Formula, Case, Theory, Remark, Result
bare low-quartz SiO2(0001) closed by Si-O-Si bridges, "band of the symmetric Si-C stretch of CH3 bonded to Si (mixed with the motion of the slab's own bonds; one mode per cell) at the reacting site after the step SiMe3(NMe2) → SiMe3* + NMe2*, cell area 1.4 nm²", PBEsol, the product may have lower forms, mean bond distance of the stretching bonds 1.864 Å
amorphous HfO2 surface model (OH coverage = 6.7 nm⁻²), "band of the O-H stretch of weakly hydrogen-bonded OH bonded to two Hf (the lower in wavenumber of 2 such; one mode per cell) at the reacting site after the step O-H* + HfCl4 → O-HfCl3* + HCl, cell area 1.2 nm²", rev-vdW-DF2, "one small patch, and a learned potential made the glass; the product may have lower forms", mean bond distance of the stretching bonds 0.979 Å
Mo(110) with no preadsorbed species, "band of the antisymmetric C-H stretch of CH3 bonded to Si (2 modes per cell) at the reacting site after the step SiHMe3 → SiMe3* + H*, cell area 1.1 nm²", PBEsol, the product may have lower forms, mean bond distance of the stretching bonds 1.102 Å
bare Ru(0001), "band of the antisymmetric C-H stretch of CH2 bonded to N and Ru (one mode per cell) at the reacting site after the step NMe2* → MeN=CH2* + H* (earlier: NMe2 is adsorbed alone), 1.0 nm² cell", PBEsol, the product may have lower forms, mean bond distance of the stretching bonds 1.110 Å
Si(100)-(2×1):H with one H bonded to each Si of every dimer, "band of the C-H stretch of CH2 bonded to C and N (the 4th highest in wavenumber of 4 such; one mode per cell) at the reacting site after the step Si-H* + Hf(NEt2)4 → Si-Hf(NEt2)3* + HNEt2, cell area 1.2 nm²", rev-vdW-DF2, the product may have lower forms, mean bond distance of the stretching bonds 1.124 Å
β-Si3N4(0001) functionalized with NH2 at 6.0/nm² and NH at 6.0/nm², "band of the symmetric N-H stretch of weakly hydrogen-bonded NH2 bonded to Si (3 modes per cell) at the reacting site before the step N-H* + Si(nPr)(OMe)3 → N-Si(nPr)(OMe)2* + MeOH, cell area 1.5 nm²", r²SCAN+rVV10, -, mean bond distance of the stretching bonds 1.011 Å; Cartesian IFC between the bonded atoms in the bond direction 41.8 eV/Å²; length of the H···N hydrogen bond 2.24 Å
amorphous InGaZnO4 surface model (OH coverage = 6.9 nm⁻²), "band of the symmetric C-H stretch of CH3 bonded to C (2 modes per cell) at the reacting site before the step O-AlMe(OiPr)* + H2O → O-Al(OH)(OiPr)* + CH4 (earlier: AlMe2(OiPr) monomer binds at O-H and loses Me as CH4), cell area 1.2 nm²", r²SCAN+rVV10, "one small patch, and a learned potential made the glass", mean bond distance of the stretching bonds 1.094 Å; Cartesian IFC between the bonded atoms in the bond direction 29.7 eV/Å²
bare GaN(10-10) surface, "band of the Mo-O stretch of O bonded to Mo (one mode per cell) at the reacting site after the step MoO2Cl2 → MoO2Cl* + Cl*, cell area 1.0 nm²", PBEsol, the product may have lower forms, mean bond distance of the stretching bonds 1.670 Å